DFT results

- AgK2O2Rb in I4/mmm, no. 139: PET-OMat-S (machine-learned potential) C$_{44}$ 0.45 GPa, isotropic Poisson ratio (VRH) 0.409, polycrystalline longitudinal elastic wave velocity v$_{l}$ 3.178 km/s, speed of sound (shear waves, polycrystal) 1.247 km/s, Θ$_{D}$ (elastic) 145.6 K
- NbPO$_{5}$ in P4/nmm, biaxial ε$_{∥}$ = -0.8%, (100) plane: DFT (r2SCAN) (remark: without LO-TO splitting) highest-frequency Γ mode without LO–TO splitting 1186 cm⁻¹
- Cs$_{2}$TeCl$_{4}$I$_{2}$ in I4/m: hybrid DFT (HSE06) calculated minimum direct band gap 2.605 eV, m$_{h}$* (harmonic average over directions) 1.852 m_0
- SrIrF6 in R-3: DFT (PBEsol) DOS near E$_{F}$ (about ±0.2 eV) 0.974 states/eV per atom, spin polarisation of the electronic states near the Fermi level -98.93 %, Voigt–Reuss–Hill shear modulus 7.51 GPa, VRH-averaged elastic modulus E 13.29 GPa, C$_{11}$ 12.43 GPa, C$_{12}$ -7.91 GPa
- BTe in Fmm2: rVV10 calculated minimum direct band gap 2.231 eV
- intermetallic LaFeGa$_{5}$ in P4/mmm: PBEsol+DMFT (remark: not the ground state) largest long-lived d-shell local moment in the paramagnetic state 0.530 μB, max. d-shell μ$_{inst}$ 1.832 μB, quasiparticle mass renormalisation 1.429
- Hg$_{5}$CdSe$_{2}$Te$_{4}$ in Cm, at 1 gigapascals: sX-LDA calculated VBM–CBM gap 0.0 eV
- Au5Li in P4/mmm: SOGGA (remark: doubtful) DOS near E$_{F}$ (about ±0.2 eV) 0.241 states/eV per atom
- scandium gallium aluminum nitride ScGaAlN$_{3}$ in I4mm, at 2.5 gigapascals: PET-OMat-S (machine-learned potential) volume 10 Å³ per atom
- ScAsS$_{2}$ in P1: DFT (r2SCAN) speed of sound (shear waves, polycrystal) 2.277 km/s, Θ$_{D}$ (elastic) 260.9 K
- barium lanthanum copper selenide BaLaCuSe$_{3}$ in Cmcm, using the BaYCuSe$_{3}$ cell parameters: DFT (r2SCAN) calculated minimum direct band gap 1.634 eV
- Pb$_{2}$MgSSe$_{2}$ in P-3m1: MACE-MPA-0 (machine-learned potential) formation enthalpy -0.8 eV/atom
- Nb3Ru4Ag in I4/mmm: r²SCAN+SOC DOS near E$_{F}$ (about ±0.2 eV) 0.353 states/eV per atom
- cobalt iridium germanide CoIrGe$_{2}$ in Pmc2$_{1}$: DFT (PBEsol) bulk modulus K 188 GPa
- intermetallic CoNi$_{5}$ in P-6m2: hybrid DFT (HSE06) DOS near E$_{F}$ (about ±0.2 eV) 0.423 states/eV per atom, spin polarisation of the electronic states near the Fermi level -50.02 %, largest on-site spin moment 2.153 μB
- intermetallic Ba$_{2}$Mg$_{2}$Al$_{5}$Ga in C222: hybrid DFT (HSE06) volume 25 Å³ per atom
- scandium copper carbide Sc$_{2}$Cu$_{2}$C in R-3m: DFT (PBEsol) volume 15 Å³ per atom
- zirconium nickel oxide Zr$_{3}$NiO in Cmcm, biaxial ε$_{∥}$ = +2%, (001) plane: DFT (PBEsol) (remark: without LO-TO splitting) highest-frequency Γ mode without LO–TO splitting 418 cm⁻¹
- barium hafnium selenide Ba$_{2}$HfSe$_{4}$ in I4/mmm: DFT (r2SCAN) calculated VBM–CBM gap 0.8 eV
- Nb3Ru in Fm-3m, at 15 GPa: DFT (r2SCAN) (remark: without LO-TO splitting) highest-frequency Γ mode without LO–TO splitting 252 cm⁻¹
- Ga$_{4}$Zn$_{2}$InMgBa$_{2}$ in C222: DFT (r2SCAN) average distance from In to its 4 nearest neighbors 2.756 Å
- CuAg$_{2}$AsO$_{4}$ in P1: HISS calculated VBM–CBM gap 1.6 eV
- Ga$_{2}$Se$_{2}$Te in I4$_{1}$md, (100)-plane biaxial strain: +4.5%, cell clamped out of plane: DFT (LDA) strain energy 20.43 meV/atom, average of the two in-plane principal stresses (tension taken as positive) 2.439 GPa
- BSF in Amm2: HSE06+BSE binding energy of the lowest zero-momentum exciton 1.632 eV, E$_{opt}$ (first bright exciton) 2.425 eV